Simulation summary

Experiment gives the (110) surface of AlSb (F-43m) an electron affinity of 3.65 eV (single crystal, (110) face, photoelectric threshold minus gap). At the r²SCAN level, the (110) surface of AlSb (space group F-43m) (4.4 Å film) shows an electron affinity of 3.69 eV.
At the GGA-PBEsol level, neutral antisite Rb on the Cs sublattice in CsRbH2 (space group R-3m, no. 166) (vs. pure elements, 28 atoms/cell) shows a formation energy of 0.03 eV.
Measurements on SiO2 (phase not stated) find a mean surface energy of 0.287 J/m² (surface free energy in vacuo). At the MACE-MPA-0 (machine-learned potential) level, the (100) surface of low cristobalite (silica) (film thickness 7.6 Å) shows a surface energy of 0.52 J/m2.
According to GGA-PBEsol, the (110) surface of bcc tantalum (film thickness 9.3 Å) has a mean distance to the nearest neighbour of 2.761 Å, a distance between the film's outermost nuclei of 6.761 Å and a shortest distance between two atoms of 2.761 Å.
According to HSE, the (001) surface of pyrite-type osmium disulfide (space group Pa-3, no. 205) (film thickness 11.3 Å) has a calculated smallest direct gap of 1.156 eV.
According to PET-MAD-S 1.6 (machine-learned potential), the (100) surface of Co2NiSi6 (space group Immm, no. 71) (film thickness 5.6 Å) has a surface energy of 1.80 J/m2.
When undoped LiNbO3 (R3c) is measured, the optical gap is 3.85 eV (single crystal, congruent composition, absorption edge at 322 nm). According to AM05, neutral antisite Nb on the Li sublattice in trigonal lithium niobate (supercell of 40 atoms) has a calculated widest gap near the Fermi level of 2.581 eV and a calculated gap between filled and empty levels of 0.000 eV.
At the DFT-LDA level, neutral antisite Sn on the Mg sublattice in Mg3Sn (space group P63/mmc, no. 194) (supercell of 24 atoms) shows a density of states within about 0.4 eV of the Fermi level of 0.405 states/eV per atom.
According to GGA-PBE, the (11-20) surface of BiInAsSb (space group R3m) (4.1 Å film) has an electron affinity of 4.08 eV.
At the PBEsol+D3 level, the (11-20) surface of LiAlS2 (space group P3m1) (5.6 Å film) shows a calculated band gap of 2.85 eV.
At the r²SCAN level, ThGaSi (space group I-4m2, no. 119) shows a lattice constant a of 4.230 Å and a lattice constant c of 14.35 Å.
At the r²SCAN level, W3Ti2SiC6 (space group P-62m, no. 189) (remark: doubtful: the cell and its end members may not have kept one structure) shows an energy of mixing from WSiC2 and WTiC2 in the P3m1 structure of 52.04 meV/atom.
At the MACE-MPA-0 (machine-learned potential) level, NiCu2Al (space group P3m1, no. 156) shows a volume of 12.3 Å³/atom.
According to GGA-PBEsol, Sn substituting for Ga (11-fold site) in Pt2Ga3 (space group P-3m1, no. 164) (with 5.56% tin) has a density of states within about 0.4 eV of the Fermi level of 0.221 states/eV per atom.
At the HSE06@PBE level, the (010) surface of Ga2AlAsSb2 (space group Imm2) (8.6 Å film) shows an electron affinity of 3.68 eV.
At the GGA-PBE level, a (100) thin film of IrCo2Ni (thickness ≈ 10 Å, indexed as {100} in the underlying tetragonal cell, Rh substituted for the outermost Co) shows a density of states within about 0.2 eV of the Fermi level of 1.321 states/eV per atom, a spin polarisation near the Fermi level of -27.39 % and a largest spin moment on one atom of 1.794 μB.
At the r²SCAN level, Hf3WAl2C2 (space group P3m1) shows a lattice constant a of 3.190 Å and a lattice constant c of 14.06 Å.
According to GGA-PBE, the (010) surface of TaNbAsP (space group Imm2, no. 44) (film thickness 5.1 Å) has a work function of 4.43 eV.
At the DFT-LDA level, the (11-20) surface of Ge3SSeTe (space group P3m1) (7.9 Å film) shows an electron affinity of 4.22 eV.
At the PBE+D3(BJ) level, a 2D sheet of InGaTe2 (space group Pm, no. 6) (1 layer thick) shows a cleavage energy of 0.31 J/m2.
In the lab, Pd (Fm-3m) shows a work function of 5.12 eV (given as minus the chemical potential of the bulk metal). According to WC, the (001) surface of Pd (palladium) (space group Fm-3m, no. 225) (film thickness 9.7 Å) has a work function of 5.07 eV.
According to GGA-PBE, the (001) surface of Ni3Al4 (space group C2/m) (9.0 Å film) has a density of states within about 0.2 eV of the Fermi level of 0.561 states/eV per atom.
At the GGA-PBEsol level, the (010) surface of TiIrO4 (space group Cmmm, no. 65) (film thickness 9.7 Å) shows a mean distance to the nearest neighbour of 1.930 Å, a distance between the film's outermost nuclei of 8.964 Å and a shortest distance between two atoms of 1.816 Å.
According to GGA-PBEsol, InAl2P2As (space group Imm2, no. 44) has a shear modulus (Hill average) of 38.59 GPa, a Young's modulus (Hill average) of 98.96 GPa, a Poisson's ratio (Hill average) of 0.282, a Vickers hardness (empirical estimate) of 5.828 GPa and a longitudinal speed of sound in a polycrystal of 5.845 km/s.